Computed values

[r2SCAN+rVV10] CsHgBr2Cl (P4/mmm): bulk modulus B = 33 GPa
[DFT (r2SCAN)] ZrAl2Sn (I4/mmm): formation energy from the elements = -0.34 eV per atom
[DFT (r2SCAN)] Ti4V2C5 (C2/m), Cu as a dilute alloying solute: Cu solution enthalpy = 3.25 eV, solution energy of Cu referenced to its chemical potential at saturation = 3.25 eV, Cu solute misfit volume ΔV = 9.2 Å³, change in heat of solution ΔH_sol on going from the elemental reference to saturation = 0.00 eV
[hybrid DFT (HSE06)] LiCaLaWO6 (P-1): calculated lowest direct bandgap = 4.83 eV
[RPBE] ZrPdAu2 (001) surface (Pmmn): E_ads(H) from RPBE = 0.01 eV
[DFT (r2SCAN)] Zr4C3H2 (R-3m): density ρ = 6.32 g/cm3, decomposition energy (negative if stable) = -12 meV atom⁻¹, cohesive energy per atom = 6.55 eV per atom, total DOS at the Fermi energy = 0.13 per eV per atom
[DFT (r2SCAN)] CsInH4 (210) surface (Pnma): γ_surf = 0.10 J m-2
[DFT (r2SCAN)] In2GaN3 (100) surface (Pna2_1): IP = 5.34 eV
[r2SCAN+rVV10] Tl6W2TeO18 (P321): modulus of rigidity (G) = 33 GPa, Young's modulus of elasticity = 92 GPa
[DFT (r2SCAN)] calcium tellurate (P2/c): calculated lowest direct bandgap = 2.70 eV
[DFT (r2SCAN)] Y4N3F3 (I2_13): formation energy from the elements = -2.79 eV per atom
[DFT (r2SCAN)] chalcopyrite MgSnAs2: calculated VBM–CBM gap = 0.99 eV
[DFT (r2SCAN)] lanthanum heptatantalate (P-6c2): modulus of rigidity (G) = 36 GPa, Young's modulus of elasticity = 102 GPa
[DFT (r2SCAN)] CaInGe2Te4 (R-3m): decomposition energy (negative if stable) = 142 meV atom⁻¹, total DOS at the Fermi energy = 0.37 per eV per atom
[RPBE] Pr2IrCu (P21/m), (001) surface (remark: relaxed again to a volume 9% larger than its try's): E_ads(H) from RPBE = -0.37 eV
[r2SCAN+D4] CuBi2Sb2 (R-3m): formation energy from the elements = 0.13 eV per atom